Computed values

O5Sc3 (P1) was studied in r2SCAN, where its largest atomic magnetic moment equals 0.31 μB and its energy of the lowest non-ferromagnetic order relative to the ferromagnetic state equals -7 meV per magnetic atom. Within r2SCAN, C3Co2FeLu3 (P-4m2) is found to have a largest atomic magnetic moment of 1.88 μB, a volume magnetization μ0M of 0.00 T, a magnitude of the spin polarisation of the Fermi-level density of states of 0.00 % and an energy of the lowest non-ferromagnetic order relative to the ferromagnetic state of -84 meV per magnetic atom. AlWO5 (P-1) was studied in r2SCAN+rVV10 (remark: the magnetic order is undecided), where its largest atomic magnetic moment equals 0.57 μB, its volume magnetization μ0M equals 0.08 T and its energy of the lowest non-ferromagnetic order relative to the ferromagnetic state equals 0.0 meV per magnetic atom. Within r2SCAN, MoO6PdRu (P1) (remark: the magnetic order is undecided) is found to have a largest atomic magnetic moment of 0.88 μB, a volume magnetization μ0M of 0.05 T and a magnitude of the spin polarisation of the Fermi-level density of states of 0.00 %. NiFe2Cl6 (C2/m) was studied in r2SCAN+U+rVV10, where its largest atomic magnetic moment equals 3.61 μB, its volume magnetization μ0M equals 0.00 T and its energy of the lowest non-ferromagnetic order relative to the ferromagnetic state equals -1 meV per magnetic atom. double perovskite bismuth iron chromium oxide was studied in r2SCAN+U, where its largest atomic magnetic moment equals 3.93 μB, its volume magnetization μ0M equals 0.19 T and its energy of the lowest non-ferromagnetic order relative to the ferromagnetic state equals -29 meV per magnetic atom. Au3PdV (Cm) was studied in r2SCAN, where its largest atomic magnetic moment equals 2.18 μB, its volume magnetization μ0M equals 0.00 T, its magnitude of the spin polarisation of the Fermi-level density of states equals 0.00 % and its energy of the lowest non-ferromagnetic order relative to the ferromagnetic state equals -113 meV per magnetic atom. AgAlV2 (P4/nmm) was studied in r2SCAN, where its largest atomic magnetic moment equals 1.92 μB, its volume magnetization μ0M equals 0.00 T and its magnitude of the spin polarisation of the Fermi-level density of states equals 0.00 %. Ge3MoO6 (P-1) was studied in r2SCAN+U+rVV10, where its largest atomic magnetic moment equals 1.62 μB, its volume magnetization μ0M equals 0.00 T and its energy of the lowest non-ferromagnetic order relative to the ferromagnetic state equals -458 meV per magnetic atom. Co3Fe7GeO16Zn (P1) was studied in r2SCAN+U, where its largest atomic magnetic moment equals 3.95 μB, its volume magnetization μ0M equals 0.51 T and its energy of the lowest non-ferromagnetic order relative to the ferromagnetic state equals -149 meV per magnetic atom. Within r2SCAN, ScCoGe (Pnma) is found to have a largest atomic magnetic moment of 0.98 μB, a volume magnetization μ0M of 0.00 T, a magnitude of the spin polarisation of the Fermi-level density of states of 0.00 % and an energy of the lowest non-ferromagnetic order relative to the ferromagnetic state of -37.7 meV per magnetic atom. VZnC (P4/mmm) was studied in r2SCAN, where its largest atomic magnetic moment equals 0.71 μB, its volume magnetization μ0M equals 0.00 T, its magnitude of the spin polarisation of the Fermi-level density of states equals 0.00 % and its energy of the lowest non-ferromagnetic order relative to the ferromagnetic state equals -11 meV per magnetic atom. Within r2SCAN+rVV10, FeLiSe2 (I-42d) is found to have a largest atomic magnetic moment of 3.48 μB, a volume magnetization μ0M of 0.00 T and an energy of the lowest non-ferromagnetic order relative to the ferromagnetic state of -456 meV per magnetic atom. Within r2SCAN+U, AlF3Mn2O2 (P2_1) is found to have a largest atomic magnetic moment of 4.26 μB, a volume magnetization μ0M of 0.00 T and an energy of the lowest non-ferromagnetic order relative to the ferromagnetic state of -18 meV per magnetic atom. Within r2SCAN, YSc2Ge (Cmcm) (remark: the magnetic order is undecided) is found to have a largest atomic magnetic moment of 0.16 μB, a volume magnetization μ0M of 0.10 T and a magnitude of the spin polarisation of the Fermi-level density of states of 25 %. FeHfS5Zr (P2_1/c) was studied in HSE06+D3, where its largest atomic magnetic moment equals 3.26 μB and its volume magnetization μ0M equals 0.00 T. Fe2NbTi (Fm-3m) was studied in PBEsol, where its largest atomic magnetic moment equals 0.67 μB, its volume magnetization μ0M equals 0.19 T, its magnitude of the spin polarisation of the Fermi-level density of states equals 61 % and its energy of the lowest non-ferromagnetic order relative to the ferromagnetic state equals 7 meV per magnetic atom. TiV2S7 (P-1) was studied in HSE06+D3, where its largest atomic magnetic moment equals 1.31 μB and its volume magnetization μ0M equals 0.14 T. Within r2SCAN+rVV10, FeIn2Te4 (Cm) (remark: the magnetic order is undecided) is found to have a largest atomic magnetic moment of 3.33 μB, a volume magnetization μ0M of 0.07 T and an energy of the lowest non-ferromagnetic order relative to the ferromagnetic state of -126 meV per magnetic atom. Within r2SCAN, CaZn2CoTe4 (Pmn21) is found to have a largest atomic magnetic moment of 2.35 μB, a volume magnetization μ0M of 0.00 T and an energy of the lowest non-ferromagnetic order relative to the ferromagnetic state of -10 meV per magnetic atom. Within r2SCAN+rVV10, Co2FeRuS5 (I-4) is found to have a largest atomic magnetic moment of 3.15 μB, a volume magnetization μ0M of 0.06 T and a magnitude of the spin polarisation of the Fermi-level density of states of 47 %. Within r2SCAN+U, Br2Cs3FFeI3 (P1) (remark: the magnetic order is undecided) is found to have a largest atomic magnetic moment of 3.25 μB, a volume magnetization μ0M of 0.10 T and an energy of the lowest non-ferromagnetic order relative to the ferromagnetic state of 0.0 meV per magnetic atom. Within r2SCAN+U, Cu2MnO6SnZn2 (Pm) is found to have a largest atomic magnetic moment of 4.24 μB, a volume magnetization μ0M of 0.00 T and an energy of the lowest non-ferromagnetic order relative to the ferromagnetic state of -3 meV per magnetic atom. Within r2SCAN+U, perovskite KVF3 (Pm-3m) is found to have a largest atomic magnetic moment of 2.26 μB, a volume magnetization μ0M of 0.00 T and an energy of the lowest non-ferromagnetic order relative to the ferromagnetic state of -36 meV per magnetic atom.